Calculated properties

With HSE06 on r²SCAN geometries, we obtain for an In atom (bonded to 6 O at 2.13 to 2.37 Å) in low-density a-InGaZnO4 model with ρ = 5.24 g·cm⁻³ (defect-free, quenched sample 8) (remark: such values missed their lab check, which had only other elements; a learned potential made the glass) a ¹¹⁵In NQCC (C_Q) of 146 MHz.
With LAK on r²SCAN geometries, we obtain for an In atom (bonded to 5 O; 3.47 Å from the defect) at interstitial H (charge -1; as a hydroxyl; nearest metals In at 2.6 Å, Ga at 2.6 Å, In at 2.6 Å, Ga at 2.9 Å and Ga at 3.3 Å) in amorphous multicomponent oxide with In, Ga and Zn cations in a mole ratio of 1:2:1 (remark: such values missed their lab check, which had only other elements; a learned potential made the glass; metals trap two of the electrons, and in HSE06 such forms are almost never as stable as charge +1; includes a lasting rearrangement of the glass; the sign means little, as η is near 1) a ¹¹⁵In NQCC (C_Q) of -207 MHz.
Calculations on an In atom (bonded to 5 O; 3.30 Å from the defect) at an O vacancy holding two H (charge +2; as one H on metal and a hydroxyl; the missing O was bonded to 2 In and 2 Zn; nearest metals In at 2.0 Å, Zn at 2.2 Å, In at 2.4 Å, Zn at 2.7 Å and Zn at 3.1 Å) in amorphous multicomponent oxide with In, Ga and Zn cations in a mole ratio of 3:1:1 with r²SCAN (remark: such values missed their lab check, which had only other elements; a learned potential made the glass) yield a ¹¹⁵In NQCC (C_Q) of -279 MHz and an EFG tensor asymmetry of 0.79.
Calculations on an In atom (bonded to 5 O; 2.81 Å from the defect) at interstitial H (charge -1; as a hydroxyl; nearest metals In at 2.6 Å, In at 2.6 Å, In at 2.8 Å, In at 2.9 Å and In at 3.0 Å) in amorphous In-Ga-Zn oxide (In:Ga:Zn = 10:1:1) with r²SCAN (remark: such values missed their lab check, which had only other elements; a learned potential made the glass; it may ionize in a larger cell; metals trap two of the electrons, and in HSE06 such forms are almost never as stable as charge +1; includes a lasting rearrangement of the glass) yield a ¹¹⁵In NQCC (C_Q) of 158 MHz and an EFG tensor asymmetry of 0.76.
Calculations on an In atom (bonded to 5 O; 3.51 Å from the defect) at an O vacancy (charge 0; the missing O was bonded to 2 In and 2 Zn; nearest metals Zn at 1.6 Å, In at 1.9 Å, In at 2.2 Å, Zn at 2.4 Å and In at 3.5 Å) in amorphous multicomponent oxide with In, Ga and Zn cations in a mole ratio of 2:1:1 with LAK on r²SCAN geometries (remark: such values missed their lab check, which had only other elements; a learned potential made the glass) yield a ¹¹⁵In NQCC (C_Q) of -181 MHz.
With HSE06 on r²SCAN geometries, we obtain for an In atom (bonded to 6 O; to 5 O without the defect; 3.78 Å from the defect) at interstitial H (charge +1; as a hydroxyl; nearest metals In at 2.6 Å, In at 2.6 Å, In at 2.8 Å, In at 2.8 Å and In at 3.5 Å) in amorphous In2O3 (a-In2O3) (remark: such values missed their lab check, which had only other elements; a learned potential made the glass) a ¹¹⁵In NQCC (C_Q) of -343 MHz.
Calculations on an In atom (with a share of the trapped electrons; neighbours O at 2.07, 2.10 and 2.19 Å; nearest metal In at 2.98 Å; 1.69 Å from the defect) at an O vacancy (charge 0; the missing O was bonded to 4 In; nearest metals In at 1.7 Å, In at 1.9 Å, In at 2.4 Å, In at 2.7 Å and In at 3.5 Å) in amorphous multicomponent oxide with In, Ga and Zn cations in a mole ratio of 4:1:1 with LAK on r²SCAN geometries (remark: such values missed their lab check, which had only other elements; a learned potential made the glass; the sign means little, as η is near 1) yield a ¹¹⁵In NQCC (C_Q) of -217 MHz and an EFG tensor asymmetry of 0.93.
With r²SCAN, we obtain for an In atom (bonded to 6 O at 2.05 to 2.23 Å) in amorphous multicomponent oxide with In, Ga and Zn cations in a mole ratio of 3:1:2 (defect-free, quenched sample 3) (remark: such values missed their lab check, which had only other elements; a learned potential made the glass) a ¹¹⁵In NQCC (C_Q) of -177 MHz and an EFG tensor asymmetry of 0.71.
Calculations on an In atom (bonded to 5 O; to 6 O without the defect; 2.12 Å from the defect) at an O vacancy (charge 0; the missing O was bonded to 1 In, 1 Ga and 2 Zn; nearest metals Zn at 1.6 Å, Zn at 1.7 Å, In at 2.1 Å, Ga at 2.9 Å and Ga at 3.7 Å) in amorphous multicomponent oxide with In, Ga and Zn cations in a mole ratio of 1:1:2 with HSE06 on r²SCAN geometries (remark: such values missed their lab check, which had only other elements; a learned potential made the glass; includes a lasting rearrangement of the glass) yield a ¹¹⁵In NQCC (C_Q) of -353 MHz.
Calculations on an In atom (bonded to 5 O at 2.04 to 2.30 Å) in amorphous multicomponent oxide with In, Ga and Zn cations in a mole ratio of 2:1:2 (defect-free, quenched sample 2) with HSE06 on r²SCAN geometries (remark: such values missed their lab check, which had only other elements; a learned potential made the glass) yield a ¹¹⁵In NQCC (C_Q) of -259 MHz.